First-principles data

According to r²SCAN+rVV10, Ta4AlC3(0001) (P6_3/mmc) covered by NiSb(10-11) (P6_3/mmc) has a work of separation of 3.61 J/m^2, a shortest distance across the interface of 2.39 angstrom and a Φ(NiSb) − Φ(Ta4AlC3) of -0.56 eV.
At the r²SCAN+rVV10 level, the Pb(111)/La2SiO5(100) interface shows an equilibrium interfacial distance d0 of 2.91 angstrom.
According to a dielectric-dependent hybrid with spin–orbit coupling, Sr0.5Pb0.5Sn0.5Ti0.5O3/KTaO3 on a (001) KTaO3 substrate (remark: this method failed a lab check: barrier for electrons) has a conduction band lineup (KTaO3 measured from Sr0.5Pb0.5Sn0.5Ti0.5O3) of -0.887 eV.
According to r²SCAN+rVV10, MgSiAs2(101) (I-42d) covered by AgAlSe2(101) (I-42d), coincidence cell 2 has a minimum film–substrate interatomic distance of 2.51 angstrom.
According to r²SCAN with HSE06 band edges, a film of VB2 on Ge(111) (remark: this method failed its lab check) has an Ec − EF at the interface of 0.75 eV and an EF − Ev at the interface of -0.10 eV.
According to r²SCAN with HSE06 band edges, a film of Ti3Pt5 on SiGe(110) (remark: this method failed its lab check) has an Ec − EF at the interface of 0.78 eV and an EF − Ev at the interface of 0.25 eV.
According to HSE06 with spin–orbit coupling, AlGaSb (Al fraction 0.125)/GaAsSb (Sb fraction 0.6875) on a (001) InAs substrate has a conduction band lineup (GaAs0.3125Sb0.6875 measured from Al0.125Ga0.875Sb) of -0.398 eV, a valence band lineup (Al0.125Ga0.875Sb measured from GaAs0.3125Sb0.6875) of 0.017 eV, a calculated band gap Eg of Al0.125Ga0.875Sb of 0.733 eV and a calculated band gap Eg of GaAs0.3125Sb0.6875 of 0.353 eV.
At the r²SCAN+rVV10 with HSE06 band edges level, La(001) on C(001) (diamond structure) shows an Ec − EF at the interface of 4.22 eV.